DFT results

- amino-functionalized HfO$_{2}$(001) (monoclinic phase, μ-NH$_{2}$ coverage 3.8/nm², μ-OH coverage 3.8/nm²), inhibitor layer of butanethiol (bound by BuSH + NH2* → C4H9S* + NH3), 1.06 nm² supercell, coverage of 0.9 molecules/nm²: r2SCAN+rVV10 (remark: the slab has a lower form) highest occupied level of the slab relative to vacuum -5.74 eV, conduction band minimum of the slab relative to vacuum -2.08 eV
- Si(111):H (1 H per top Si), etch step (*Si)3SiH + I(g) → (*Si)3Si• + HI(g) (I• taking H), A$_{cell}$ = 1.15 nm²: r2SCAN+rVV10 (remark: its k-points omit Γ, so the gap may be too wide) energy of the highest occupied state of the initial slab, referenced to vacuum -5.05 eV, lowest unoccupied level of the slab relative to the vacuum level before reaction -3.62 eV, highest occupied energy level of the slab relative to vacuum after the reaction step and removal of any gaseous product -5.06 eV, vacuum-referenced energy of the slab's lowest unoccupied state after reaction and desorption of any volatile product -3.94 eV
- amorphous SiO2 with 4.1 OH per nm², etch step (*O)2SiF2 + HCOOH(g) → (*O)SiF2(OCHO) + *OH (HCOOH breaking the Si-O back bond; once the site has reacted with 1 HF), at the Si that starts bonded to F at 1.57, F at 1.58, O at 1.60 and O at 1.61 Å, whose 1.61 Å bond breaks, 1.45 nm² cell: r2SCAN+rVV10 (remark: one patch of a glass that a learned potential made; one site of one small amorphous model; the surface is metastable, as it has a lower form) energy of the highest occupied state of the initial slab, referenced to vacuum -8.03 eV, lowest unoccupied level of the slab relative to the vacuum level before reaction -1.70 eV, μ$_{⊥}$(TS) − μ$_{⊥}$(initial surface) per cell, positive toward the vacuum -0.06 e Å
- β-Si$_{3}$N$_{4}$(0001) surface without terminating groups, etch step CH2F2(g) → CH2F (on 1 N) + F (on 1 Si) (CH2F2 breaking its C-F bond), A$_{cell}$ = 1.50 nm²: r2SCAN+rVV10 (remark: the surface is metastable, as it has a lower form) energy of the highest occupied state of the initial slab, referenced to vacuum -6.21 eV, lowest unoccupied level of the slab relative to the vacuum level before reaction -3.33 eV, μ$_{⊥}$(TS) − μ$_{⊥}$(initial surface) per cell, positive toward the vacuum 0.42 e Å
- Si0.5Ge0.5(100)-(2×1), with one H on each dimer atom, etch step (*GeH)(*Si)2SiH + HF(g) → (*Si)2SiHF + *GeH2 (HF breaking the Si-Ge dimer bond), at the Si that starts bonded to H at 1.49, Si at 2.35, Si at 2.36 and Ge at 2.46 Å, whose 2.46 Å bond breaks, 1.22 nm² cell: r2SCAN+rVV10 (remark: its k-points omit Γ, so the gap may be too wide; one random arrangement of the alloy) energy of the highest occupied state of the initial slab, referenced to vacuum -5.06 eV, lowest unoccupied level of the slab relative to the vacuum level before reaction -3.38 eV
- fluorinated α-Al$_{2}$O$_{3}$(0001) (15.3 bridging F nm⁻²) after exchange of 4.4 O nm⁻² for 2 F apiece, 1.37 nm² slab cell: HSE06//r2SCAN+rVV10 (remark: a rebuilt layer, which a real surface needn't reach) valence band maximum of the slab relative to vacuum -10.55 eV, conduction band minimum of the slab relative to vacuum -2.55 eV
- amorphous InGaZnO$_{4}$ (bare surface), etch step SF4(g) → F (on 1 Ga) + SF3 (on 1 O) (SF4 breaking its S-F bond), A$_{cell}$ = 1.16 nm²: r2SCAN+rVV10 (remark: one patch of a glass that a learned potential made) energy of the highest occupied state of the initial slab, referenced to vacuum -7.24 eV, lowest unoccupied level of the slab relative to the vacuum level before reaction -5.32 eV, Δμ$_{z}$ per cell (surface with adsorbed products − initial surface, z pointing out of the surface) 0.05 e Å
- hydroxylated bixbyite In2O3(111), with 3.4 bridging OH per nm², after replacing 2.3 OH per nm² by F, 1.78 nm² cell: r2SCAN+rVV10 valence band maximum of the slab relative to vacuum -6.78 eV, conduction band minimum of the slab relative to vacuum -5.00 eV
- hydroxylated monoclinic ZrO2(-111), with 4.5 bridging OH per nm², etch step HBr(g) → Br (on 1 Zr) + H (on 1 O) (HBr splitting its H-Br bond, starting over Zr and O), A$_{cell}$ = 1.33 nm²: r2SCAN+rVV10 energy of the highest occupied state of the initial slab, referenced to vacuum -6.52 eV, lowest unoccupied level of the slab relative to the vacuum level before reaction -2.10 eV, Δμ$_{z}$ per cell (surface with adsorbed products − initial surface, z pointing out of the surface) -0.41 e Å
- six-coordinated surface site of ScF$_{3}$(100), 1.62 nm² slab cell: HSE06-D3(BJ)//r2SCAN+rVV10 valence band maximum of the slab relative to vacuum -11.18 eV, conduction band minimum of the slab relative to vacuum -3.52 eV
- 4H-SiC(0001), with one OH on each top Si atom, etch step (*C)3Si(OH) + HF(g) + HF(g) → (*C)2SiF(OH) + *CH + HF(g) (HF breaking the Si-C back bond, with a second HF as the proton's relay), 0.98 nm² cell: r2SCAN+rVV10 (remark: on the hexagonally stacked one of this polytype's two terraces) energy of the highest occupied state of the initial slab, referenced to vacuum -5.79 eV, lowest unoccupied level of the slab relative to the vacuum level before reaction -3.01 eV, highest occupied energy level of the slab relative to vacuum after the reaction step and removal of any gaseous product -5.92 eV, vacuum-referenced energy of the slab's lowest unoccupied state after reaction and desorption of any volatile product -3.19 eV
- wurtzite ZnO(10$\bar{1}$0) (initially clean) at a coverage of 4.5 HF/nm², 1.34 nm² slab cell: r2SCAN+rVV10 (remark: a rebuilt layer, which a real surface needn't reach) valence band maximum of the slab relative to vacuum -6.75 eV, conduction band minimum of the slab relative to vacuum -5.42 eV
- F/H-terminated AlN(10$\bar{1}$0) (one F per surface Al, one H per surface N), etch step *NH + HF(g) → F (on 1 Al) + *NH-H (HF splitting its H-F bond), A$_{cell}$ = 0.93 nm²: r2SCAN+rVV10 energy of the highest occupied state of the initial slab, referenced to vacuum -8.55 eV, lowest unoccupied level of the slab relative to the vacuum level before reaction -3.28 eV, μ$_{⊥}$(TS) − μ$_{⊥}$(initial surface) per cell, positive toward the vacuum -0.04 e Å
- hydrogen-terminated 4H-SiC(000$\bar{1}$) surface, neutral O atom on C's site, A$_{cell}$ = 0.98 nm²: r2SCAN+rVV10 (remark: includes a rearrangement of the surface; its k-points omit Γ, so the gap may be too wide) highest occupied level of the slab (with O in the fifth atomic layer, relative to vacuum) -1.89 eV, lowest unoccupied level of the slab (with O in the fifth atomic layer, relative to vacuum) -0.95 eV
- Ge(111):F (1 F per top Ge), etch step (*Ge)3GeF + HF(g) → (*Ge)2GeF2 + *GeH (HF breaking the Ge-Ge back bond), A$_{cell}$ = 1.25 nm²: r2SCAN+rVV10 (remark: a structure isn't fully relaxed; its k-points omit Γ, so the gap may be too wide) energy of the highest occupied state of the initial slab, referenced to vacuum -7.42 eV, lowest unoccupied level of the slab relative to the vacuum level before reaction -6.05 eV
- native oxide of Co metal (wurtzite CoO(0001) model, 5.7 bridging OH groups per nm²), full inhibitor layer of butylphosphonic acid (bound by BuPO3H2 → PC4H10O3* + H*), 1.40 nm² supercell, coverage of 2.8 molecules/nm²: r2SCAN+rVV10 (remark: some protons have moved) highest occupied level of the slab relative to vacuum -3.76 eV, conduction band minimum of the slab relative to vacuum -2.79 eV
- monolayer MoS$_{2}$ with 2.9 H per nm² adsorbed, 1.40 nm² slab cell: HSE06//r2SCAN+rVV10 valence band maximum of the slab relative to vacuum -4.43 eV, conduction band minimum of the slab relative to vacuum -4.05 eV